Sr2ZnSb2 (Ibam); r2SCAN+rVV10; calculated smallest valence-to-conduction band separation at the same k-point 0.61 eV; calculated fundamental gap including spin–orbit effects 0.00 eV
Y2Pt4Al3Ge (P-4m2); DFT (r2SCAN); CIE L* 77; redness (a*) 1; yellowness (b*) 6; C* value in CIELAB color space 6
Ba2SnSe2S2 (P21/m); r2SCAN+rVV10; C46 -2.7 GPa
C20H10O18Sm2 (P-1); r2SCAN+rVV10; average net Bader charge per Sm atom 2.35 e; average net Bader charge per H atom 0.43 e; average net Bader charge per C atom 0.69 e; average net Bader charge per O atom -1.27 e
Sc3Zn2Si3 (Cmcm); DFT (r2SCAN); interband ε2 at 0.5 eV 63; interband ε2 at 0.75 eV 42; interband ε2 at 1 eV 33; interband ε2 at 1.25 eV 20; interband ε2 at 1.5 eV 17; interband ε2 at 2 eV 19
Pd5As (C2/m); DFT (r2SCAN); N(EF) 0.49 per eV per atom
SrCaPCl (P3m1); hybrid DFT (HSE06); calculated smallest valence-to-conduction band separation at the same k-point 2.79 eV; calculated fundamental gap including spin–orbit effects 2.72 eV
Pd6Pt2Ge (P-1); DFT (r2SCAN); N(EF) 1.14 per eV per atom
Fe7Co (I4/mmm); DFT (r2SCAN); saturation magnetisation μ_0M_s 2.55 T; spin polarisation at the Fermi level -57 %
Tl3U2VS6 (C2/m); DFT (r2SCAN); first-neighbor distance r(V–S) 2.60 Å; first-neighbor distance r(U–S) 2.74 Å; first-neighbor distance r(Tl–S) 3.21 Å
Sc2Cr4In3C3 (C2/c); DFT (r2SCAN); first-neighbor distance r(Cr–C) 2.03 Å; first-neighbor distance r(Sc–C) 2.26 Å; minimum In–In interatomic distance 2.89 Å
Ti2VZn (P4/mmm); DFT (r2SCAN); optical dielectric constant (real part, 633 nm) 3.7; imaginary part of the dielectric function at 633 nm 19